DFT results

Na2CeP2 in P-3m1, No. 164 (temperature: 600) was studied in scattering in proportion to the density of states in r2SCAN with spin-orbit coupling, where its thermoelectric power of the undoped compound at 600 K, with relaxation time inversely proportional to the density of states equals 745 uV/K.